Q: What does HSE06 hybrid DFT give for the oxygen vacancy near the interface between HfO2 and Ga-terminated GaAs(001) (2.3 Å into the amorphous HfO2 from interface 2, the lower cation-terminated (001) face of GaAs against HfO2, at a site bonded to 3 Hf) (remark: one site in one model; the defect moves or rebonds away from this site; a charge may be bound only by the small cell; this method missed its lab check)?
A: The isotropic part of the 177Hf hyperfine tensor at the atom with the largest spin, charge state +1 is 177.2 MHz.

Task: estimate the HSE06 hybrid DFT result for interstitial H near the orthorhombic HfO2(100)/amorphous SiO2 interface (1.8 Å into the amorphous SiO2 from interface 1, bonded to 1 O at charge +1, bonded to 1 Si at charge -1) (remark: one site in one model; the H stays a proton, with its electrons on the stack's own atoms; this method missed its lab check).
Answer: isotropic part of the 177Hf hyperfine tensor at the atom with the largest spin, charge state 0 375.4 MHz

Task: estimate the HSE06 hybrid DFT result for an O vacancy near the interface of orthorhombic HfO2(100) on amorphous Al2O3 (4.6 Å into the orthorhombic HfO2 from interface 2, at a site bonded to 3 Hf) (remark: one site in one model; this method missed its lab check).
Answer: isotropic part of the 177Hf hyperfine tensor at the atom with the largest spin, charge state +1 196.8 MHz

Q: What does HSE06+D3(BJ) give for an O vacancy near the interface of amorphous HfO2 on monolayer WSe2 (6.3 Å into the amorphous HfO2 from interface 1, at a site bonded to 3 Hf) (remark: one site in one model; this method missed its lab check)?
A: The isotropic part of the 177Hf hyperfine tensor at the atom with the largest spin, charge state +1 is 377.5 MHz.